| crystal | method | remark | result |
|---|---|---|---|
| cubic YbHg(111)/fcc Cu(111) | r2SCAN+rVV10 | - | work of separation 2.39 J/m²; shortest distance across 2.63 Å; contact potential -1.17 eV |
| 2D heterostructure PtTe2/GeS | r2SCAN+rVV10 with HSE06 band edges | this method failed a lab check: barrier for holes | hole barrier from the lower sheet into the upper -0.933 eV |
| α-Mg3Sb2(0001)/rhombohedral CrI3(0001) | r2SCAN+rVV10 with HSE06 band edges | - | valence offset (film less substrate) 1.12 eV; conduction offset (film less substrate) 0.159 eV |
| hexagonal Ta5N6(0001)/CsCl-type NdCd(111) | r2SCAN+rVV10 | - | work of separation 3.29 J/m²; shortest distance across 2.58 Å; contact potential 1.35 eV |
| 2D heterostructure InSe/HfSe3 | HSE06 with r2SCAN's spin-orbit shift | - | computed lower sheet's gap 1.05 eV; computed upper sheet's gap 2.39 eV |
| Ibam Ba2ZnBi2(010) on Fm-3m Cs2TeCl6(100) | r2SCAN+rVV10 | - | work of separation 0.292 J/m²; shortest distance across 3.33 Å; interface dipole 0.314 eV |
| Al on amorphous ZrO2 | r²SCAN | a learned potential made the glass | work function of the parted electrode 4.17 eV; unrelaxed work of separation 2.00 J/m² |
| Sc3Hf gate on ZrO2 | r²SCAN | a learned potential made the glass; this method failed a lab check: effective work function on HfO₂ | effective work function 3.62 eV |